Relaxed structures from a DFT study of these cases:
- tricarbonyl(2,3-dimethylbutadiene)ruthenium adsorbed on TiN(111), with a full layer of NH in the places of the next N
- the reaction Ru(dmbd)(CO)3 → Ru(dmbd)(CO)2* + CO (Ru(dmbd)(CO)3 = tricarbonyl(2,3-dimethylbutadiene)ruthenium) on TiN(111), with a full layer of NH in the places of the next N
- the reaction N-H* + Ru(dmbd)(CO)3 → N-Ru(CO)3(dmbd·H)* (Ru(dmbd)(CO)3 = tricarbonyl(2,3-dimethylbutadiene)ruthenium) on TiN(111), with a full layer of NH in the places of the next N

They can include metastable forms and reference structures, such as a clean host or a free molecule. Learned potentials proposed many of the starting structures, and made any amorphous part.

A slab (C9H22N48O15RuTi48, net moment 0.9 μB), relaxed in r2SCAN+rVV10 with the first 48 atoms held:
143
Lattice="10.3475 0 0 -5.1737 8.9612 0 0 0 32.5" pbc="T T F"
O 1.725 0 6
O 6.898 0 6
O -0.862 1.494 6
O 4.311 1.494 6
O 1.725 2.987 6
O 6.898 2.987 6
O -0.862 4.481 6
O 4.311 4.481 6
O -3.449 5.974 6
O 1.725 5.974 6
O -0.862 7.468 6
O 4.312 7.468 6
Ti 3.449 0 6.95
Ti 8.623 0 6.95
Ti 0.862 1.494 6.95
Ti 6.036 1.494 6.95
Ti -1.725 2.987 6.95
Ti 3.449 2.987 6.95
Ti 0.862 4.481 6.95
Ti 6.036 4.481 6.95
Ti -1.725 5.974 6.95
Ti 3.449 5.974 6.95
Ti -4.311 7.468 6.95
Ti 0.862 7.468 6.95
N 0 0 8.17
N 5.174 0 8.17
N 2.587 1.494 8.17
N 7.761 1.494 8.17
N 0 2.987 8.17
N 5.174 2.987 8.17
N -2.587 4.481 8.17
N 2.587 4.481 8.17
N 0 5.974 8.17
N 5.174 5.974 8.17
N -2.587 7.468 8.17
N 2.587 7.468 8.17
Ti 1.725 0 9.389
Ti 6.898 0 9.389
Ti -0.862 1.494 9.389
Ti 4.311 1.494 9.389
Ti 1.725 2.987 9.389
Ti 6.898 2.987 9.389
Ti -0.862 4.481 9.389
Ti 4.311 4.481 9.389
Ti -3.449 5.974 9.389
Ti 1.725 5.974 9.389
Ti -0.862 7.468 9.389
Ti 4.312 7.468 9.389
N 3.45 0 10.606
N 0.859 1.495 10.609
N 6.042 1.488 10.61
N -1.722 2.985 10.609
N 3.45 2.99 10.607
N 0.866 4.487 10.611
N 6.036 4.482 10.607
N -1.722 5.975 10.607
N 3.446 5.979 10.615
N 0.867 7.467 10.615
N 6.027 7.47 10.608
N 3.447 8.958 10.616
Ti -0.005 0.01 11.835
Ti 2.586 1.498 11.823
Ti 7.772 1.495 11.838
Ti 0.008 2.999 11.819
Ti 5.18 2.982 11.809
Ti -2.586 4.479 11.827
Ti 2.595 4.481 11.83
Ti -0.004 5.981 11.834
Ti 5.171 5.969 11.827
Ti -2.597 7.468 11.807
Ti -0.004 8.956 11.827
Ti 2.584 7.471 11.863
N 1.726 0.002 13.033
N 4.311 1.502 13.028
N 1.721 2.983 13.043
N 6.899 2.991 13.039
N -0.862 4.475 13.042
N 4.305 4.492 13.047
N -3.444 5.975 13.033
N -0.844 7.468 13.049
N 9.476 1.476 13.064
N 1.727 5.983 13.066
N 4.3 7.471 13.063
N 1.731 8.952 13.072
Ti 6.04 1.501 14.246
Ti -4.306 7.466 14.243
Ti 0.858 1.492 14.291
Ti -1.715 2.987 14.282
Ti 3.452 2.984 14.278
Ti 0.865 4.48 14.262
Ti 6.04 4.474 14.272
Ti -1.73 5.978 14.273
Ti -1.736 8.957 14.251
Ti 3.433 6.009 14.376
Ti 0.905 7.47 14.406
Ti 3.429 8.913 14.425
N 5.152 0.032 15.312
N 2.593 1.486 15.338
N 0.004 2.992 15.349
N 5.176 2.982 15.341
N -2.587 4.48 15.343
N 2.59 4.457 15.336
N -0.024 5.954 15.341
N 5.202 5.97 15.316
N -2.591 7.472 15.33
N -5.152 8.957 15.347
N 7.749 1.511 15.355
N 2.582 7.443 15.445
H 5.059 0.247 16.294
H 5.264 6.068 16.321
H -2.592 7.51 16.345
H 2.606 1.463 16.353
H 7.701 1.561 16.367
H 0.048 3.042 16.363
H 5.176 3.005 16.357
H -2.571 4.48 16.358
H 2.575 4.492 16.353
H -0.041 5.906 16.354
H -5.049 8.827 16.355
H 4.481 5.743 17.713
H -0.758 1.647 17.847
H 8.546 0.224 17.877
H 6.824 5.998 17.866
Ru 2.201 7.188 17.862
C 0.421 7.878 17.892
H 1.528 1.549 18.137
C 1.595 5.403 18.076
O -0.618 8.253 18.235
C 9.352 0.739 18.413
C 4.244 6.577 18.384
O 1.067 4.479 18.538
C 5.429 7.505 18.504
C -4.937 8.853 18.571
C -3.652 6.705 18.695
H -2.747 7.299 18.772
H 2.374 0.215 18.94
C 1.432 0.749 18.881
H 8.954 1.059 19.381
H 4.187 6.071 19.358
H 6.617 6.093 19.6
C 2.233 7.553 19.673
H 1.278 1.266 19.835
O 2.246 7.698 20.814

A slab (C9H22N48O15RuTi48, net moment 0.9 μB), relaxed in r2SCAN+rVV10 with the first 48 atoms held:
143
Lattice="10.3475 0 0 -5.1737 8.9612 0 0 0 32.5" pbc="T T F"
O 1.725 0 6
O 6.898 0 6
O -0.862 1.494 6
O 4.312 1.494 6
O 1.725 2.987 6
O 6.898 2.987 6
O -0.862 4.481 6
O 4.312 4.481 6
O -3.449 5.974 6
O 1.725 5.974 6
O -0.862 7.468 6
O 4.312 7.468 6
Ti 3.449 0 6.95
Ti 8.623 0 6.95
Ti 0.862 1.494 6.95
Ti 6.036 1.494 6.95
Ti -1.725 2.987 6.95
Ti 3.449 2.987 6.95
Ti 0.862 4.481 6.95
Ti 6.036 4.481 6.95
Ti -1.725 5.974 6.95
Ti 3.449 5.974 6.95
Ti -4.312 7.468 6.95
Ti 0.862 7.468 6.95
N 0 0 8.169
N 5.174 0 8.169
N 2.587 1.494 8.169
N 7.761 1.494 8.169
N 0 2.987 8.169
N 5.174 2.987 8.169
N -2.587 4.481 8.169
N 2.587 4.481 8.169
N 0 5.974 8.169
N 5.174 5.974 8.169
N -2.587 7.468 8.169
N 2.587 7.468 8.169
Ti 1.725 0 9.389
Ti 6.898 0 9.389
Ti -0.862 1.494 9.389
Ti 4.312 1.494 9.389
Ti 1.725 2.987 9.389
Ti 6.898 2.987 9.389
Ti -0.862 4.481 9.389
Ti 4.312 4.481 9.389
Ti -3.449 5.974 9.389
Ti 1.725 5.974 9.389
Ti -0.862 7.468 9.389
Ti 4.312 7.468 9.389
N 3.451 0.001 10.608
N 0.86 1.494 10.608
N 6.041 1.487 10.611
N -1.722 2.984 10.607
N 3.45 2.99 10.609
N 0.867 4.487 10.61
N 6.034 4.481 10.608
N -1.723 5.977 10.606
N 3.447 5.978 10.615
N 0.867 7.469 10.614
N 6.028 7.47 10.609
N 3.448 8.957 10.615
Ti -0.001 0.008 11.839
Ti 2.585 1.497 11.829
Ti 7.768 1.496 11.833
Ti 0.008 2.998 11.814
Ti 5.177 2.977 11.815
Ti -2.581 4.481 11.819
Ti 2.593 4.479 11.835
Ti -0.005 5.98 11.83
Ti 5.17 5.971 11.831
Ti -2.597 7.469 11.807
Ti -0.002 8.957 11.831
Ti 2.586 7.472 11.862
N 1.726 0 13.039
N 4.312 1.5 13.042
N 1.723 2.986 13.046
N 6.896 2.985 13.035
N -0.86 4.48 13.037
N 4.301 4.491 13.049
N -3.442 5.977 13.03
N -0.847 7.466 13.045
N 9.48 1.48 13.052
N 1.728 5.981 13.066
N 4.304 7.471 13.067
N 1.728 8.956 13.072
Ti 3.435 0.002 14.255
Ti 0.86 1.508 14.282
Ti 6.036 1.488 14.279
Ti -1.716 2.994 14.261
Ti 3.454 2.99 14.292
Ti 0.861 4.485 14.264
Ti 6.043 4.467 14.256
Ti -1.731 5.979 14.271
Ti -4.307 7.474 14.264
Ti 3.439 6.011 14.379
Ti 0.908 7.463 14.388
Ti 3.433 8.92 14.399
N 5.145 0.007 15.326
N 2.587 1.494 15.344
N 7.761 1.525 15.337
N -0.002 2.992 15.347
N 5.18 2.988 15.343
N -2.587 4.482 15.334
N -0.019 5.963 15.346
N 5.213 5.963 15.294
N -2.588 7.469 15.342
N 0.022 0.005 15.363
N 2.582 4.468 15.355
N 2.586 7.463 15.433
H 7.797 1.614 16.346
H 7.757 4.478 16.349
H 5.321 5.91 16.3
H -0.149 8.951 16.331
H 0.07 0.006 16.379
H 2.593 1.479 16.359
H -0.013 3.005 16.362
H 5.205 2.97 16.36
H 2.476 4.457 16.365
H -0.055 5.911 16.358
H -2.578 7.464 16.357
H 3.874 5.476 17.292
Ru 2.533 7.736 17.723
C 6.608 0.349 17.8
H 4.983 6.806 17.751
C 4.113 6.217 18.051
O 6.003 1.26 18.179
C 1.171 6.571 18.289
H 2.772 4.172 18.733
O 0.298 6.022 18.813
H -4.304 7.618 19.144
C 4.297 5.56 19.358
C 3.072 8.252 19.433
C 3.316 4.445 19.641
H 3.808 3.544 20.01
H -3.093 6.636 19.98
C 6.231 7.024 20.038
C 5.248 5.909 20.251
H 2.566 4.736 20.383
O 3.328 8.546 20.514
H -4.136 7.71 20.891
C 5.407 5.24 21.582
H 4.774 4.364 21.707
H 6.447 4.935 21.742
H 5.168 5.941 22.39

A slab (C8H22N48O14RuTi48), relaxed in r2SCAN+rVV10 with the first 48 atoms held:
141
Lattice="10.3475 0 0 -5.1737 8.9612 0 0 0 32.5" pbc="T T F"
O 1.725 0 6
O 6.898 0 6
O -0.862 1.494 6
O 4.312 1.494 6
O 1.725 2.987 6
O 6.898 2.987 6
O -0.862 4.481 6
O 4.312 4.481 6
O -3.449 5.974 6
O 1.725 5.974 6
O -0.862 7.468 6
O 4.312 7.468 6
Ti 3.449 0 6.95
Ti 8.623 0 6.95
Ti 0.862 1.494 6.95
Ti 6.036 1.494 6.95
Ti -1.725 2.987 6.95
Ti 3.449 2.987 6.95
Ti 0.862 4.481 6.95
Ti 6.036 4.481 6.95
Ti -1.725 5.974 6.95
Ti 3.449 5.974 6.95
Ti -4.312 7.468 6.95
Ti 0.862 7.468 6.95
N 0 0 8.17
N 5.174 0 8.17
N 2.587 1.494 8.17
N 7.761 1.494 8.17
N 0 2.987 8.17
N 5.174 2.987 8.17
N -2.587 4.481 8.17
N 2.587 4.481 8.17
N 0 5.974 8.17
N 5.174 5.974 8.17
N -2.587 7.468 8.17
N 2.587 7.468 8.17
Ti 1.725 0 9.389
Ti 6.898 0 9.389
Ti -0.862 1.494 9.389
Ti 4.312 1.494 9.389
Ti 1.725 2.987 9.389
Ti 6.898 2.987 9.389
Ti -0.862 4.481 9.389
Ti 4.312 4.481 9.389
Ti -3.449 5.974 9.389
Ti 1.725 5.974 9.389
Ti -0.862 7.468 9.389
Ti 4.312 7.468 9.389
N 3.45 0 10.612
N 8.623 0 10.609
N 0.864 1.494 10.61
N 6.035 1.494 10.609
N -1.724 2.989 10.609
N 3.449 2.988 10.612
N 0.863 4.482 10.612
N 6.036 4.481 10.611
N -1.724 5.975 10.612
N 3.449 5.974 10.611
N -4.31 7.467 10.61
N 0.862 7.468 10.611
Ti -0.001 0 11.828
Ti 5.173 0.003 11.835
Ti 2.585 1.494 11.835
Ti 7.761 1.497 11.822
Ti -0.001 2.986 11.831
Ti 5.175 2.984 11.833
Ti -2.586 4.479 11.832
Ti 2.589 4.485 11.838
Ti 0.004 5.981 11.839
Ti 5.176 5.975 11.834
Ti -2.587 7.469 11.837
Ti 2.588 7.466 11.833
N 6.896 0 13.043
N -0.859 1.496 13.042
N 6.899 2.989 13.046
N -0.863 4.479 13.049
N 4.313 7.463 13.048
N 1.726 0 13.054
N 4.31 1.493 13.054
N 1.725 2.986 13.051
N 4.31 4.483 13.053
N -3.45 5.974 13.051
N 1.727 5.976 13.06
N -0.862 7.47 13.057
Ti 8.625 0.01 14.256
Ti 0.867 1.491 14.29
Ti 6.044 1.498 14.281
Ti 3.456 2.983 14.289
Ti 8.621 2.985 14.292
Ti 0.863 4.474 14.287
Ti 6.031 4.486 14.282
Ti -1.732 5.971 14.287
Ti 3.441 5.982 14.311
Ti -4.316 7.474 14.291
Ti 0.864 7.465 14.3
Ti -1.712 8.959 14.305
N 10.344 0.002 15.347
N 7.763 1.486 15.342
N 0 2.987 15.35
N 5.176 2.988 15.348
N -0.007 5.968 15.342
N 5.181 0.002 15.367
N 2.587 1.495 15.359
N 2.586 4.476 15.359
N 7.759 4.48 15.354
N 5.174 5.976 15.361
N -2.589 7.465 15.357
N 2.589 7.481 15.357
H 10.277 0.002 16.361
H 5.257 0.062 16.38
H 2.554 1.504 16.374
H 7.795 1.483 16.373
H 0.019 2.964 16.364
H 5.208 3.006 16.362
H 2.599 4.421 16.372
H 7.724 4.452 16.368
H -0.042 5.936 16.354
H 5.203 5.959 16.375
H -2.609 7.468 16.372
H 2.642 7.623 16.365
H 1.688 6.19 17.645
H 0.257 7.119 18.115
H 3.831 6.838 18.308
C -0.701 1.415 18.434
O 6.403 3.229 18.4
O 0.352 1.897 18.48
C 6.99 2.23 18.462
C 1.157 6.63 18.49
Ru 7.952 0.638 18.622
H 0.838 5.811 19.145
C 3.464 7.525 19.065
C 2.048 7.562 19.257
H -0.566 8.528 19.435
H 4.138 7.652 19.906
C 1.505 8.575 20.092
C 0.032 8.749 20.319
H 4.989 0.812 20.626
C 7.644 0.5 20.709
H -0.31 8.087 21.122
H 8.529 0.087 21.186
H 7.243 1.365 21.226

A slab (C8H22N48O14RuTi48), relaxed in r2SCAN+rVV10 with the first 48 atoms held:
141
Lattice="10.3475 0 0 -5.1737 8.9612 0 0 0 32.5" pbc="T T F"
O 1.725 0 6
O 6.898 0 6
O -0.862 1.494 6
O 4.312 1.494 6
O 1.725 2.987 6
O 6.898 2.987 6
O -0.862 4.481 6
O 4.312 4.481 6
O -3.449 5.974 6
O 1.725 5.974 6
O -0.862 7.468 6
O 4.312 7.468 6
Ti 3.449 0 6.95
Ti 8.623 0 6.95
Ti 0.862 1.494 6.95
Ti 6.036 1.494 6.95
Ti -1.725 2.987 6.95
Ti 3.449 2.987 6.95
Ti 0.862 4.481 6.95
Ti 6.036 4.481 6.95
Ti -1.725 5.974 6.95
Ti 3.449 5.974 6.95
Ti -4.312 7.468 6.95
Ti 0.862 7.468 6.95
N 0 0 8.17
N 5.174 0 8.17
N 2.587 1.494 8.17
N 7.761 1.494 8.17
N 0 2.987 8.17
N 5.174 2.987 8.17
N -2.587 4.481 8.17
N 2.587 4.481 8.17
N 0 5.974 8.17
N 5.174 5.974 8.17
N -2.587 7.468 8.17
N 2.587 7.468 8.17
Ti 1.725 0 9.389
Ti 6.898 0 9.389
Ti -0.862 1.494 9.389
Ti 4.312 1.494 9.389
Ti 1.725 2.987 9.389
Ti 6.898 2.987 9.389
Ti -0.862 4.481 9.389
Ti 4.312 4.481 9.389
Ti -3.449 5.974 9.389
Ti 1.725 5.974 9.389
Ti -0.862 7.468 9.389
Ti 4.312 7.468 9.389
N 3.448 0 10.61
N 8.624 0 10.609
N 0.863 1.494 10.611
N 6.035 1.494 10.608
N -1.724 2.989 10.61
N 3.449 2.988 10.612
N 0.863 4.481 10.612
N 6.036 4.482 10.612
N -1.724 5.975 10.612
N 3.451 5.974 10.611
N -4.311 7.468 10.613
N 0.864 7.468 10.609
Ti 5.173 0.001 11.827
Ti 10.344 0.001 11.834
Ti 2.584 1.492 11.834
Ti 7.76 1.497 11.822
Ti 0 2.987 11.832
Ti 5.177 2.984 11.832
Ti -2.585 4.483 11.834
Ti 2.588 4.485 11.838
Ti 0.005 5.981 11.834
Ti 5.175 5.975 11.841
Ti -2.585 7.468 11.836
Ti 2.59 7.465 11.831
N 6.897 0 13.038
N -0.859 1.497 13.046
N 4.311 1.491 13.046
N 6.899 2.99 13.047
N -0.863 4.481 13.049
N 1.725 0.001 13.056
N 1.723 2.986 13.051
N 4.312 4.485 13.055
N -3.449 5.975 13.057
N 1.727 5.974 13.056
N -0.863 7.468 13.052
N 4.313 7.464 13.054
Ti 3.464 0.002 14.296
Ti 8.625 0.004 14.264
Ti 0.87 1.497 14.301
Ti 6.04 1.493 14.276
Ti 3.455 2.99 14.279
Ti 8.617 2.976 14.291
Ti 0.859 4.478 14.288
Ti 6.034 4.481 14.292
Ti -1.73 5.971 14.292
Ti 3.442 5.986 14.316
Ti -4.309 7.477 14.297
Ti 0.862 7.465 14.28
N 7.759 1.485 15.338
N 5.175 2.987 15.345
N 2.586 4.474 15.349
N -0.002 0.006 15.353
N 5.18 0 15.354
N 2.593 1.498 15.355
N 0.001 2.987 15.354
N -2.586 4.478 15.356
N -0.003 5.972 15.353
N 5.175 5.976 15.363
N -2.585 7.468 15.36
N 2.583 7.485 15.36
H 10.272 0.039 16.366
H 2.633 1.502 16.37
H 7.739 1.456 16.367
H 5.152 2.943 16.358
H -0.039 2.997 16.369
H -2.559 4.449 16.371
H 2.567 4.409 16.361
H -0.019 5.975 16.367
H 5.238 5.964 16.376
H -2.565 7.496 16.374
H 2.548 7.602 16.374
H 0.085 8.955 16.369
H 3.403 5.953 17.607
H 1.698 5.867 18.061
H 4.8 7.671 18.325
C 5.879 1.209 18.445
O 4.84 1.726 18.409
C 8.535 1.997 18.438
C 2.711 5.993 18.448
O -1.212 2.989 18.467
Ru 7.557 0.407 18.609
H 2.924 5.135 19.096
C 4.097 8.026 19.074
C 2.897 7.26 19.227
H 0.194 6.584 19.341
H 4.568 8.49 19.933
C 1.861 7.787 20.043
C 0.539 7.105 20.234
H -0.223 7.832 20.519
C 7.33 0.09 20.687
H 0.604 6.366 21.039
H 8.283 0.231 21.189
H 6.505 0.578 21.193
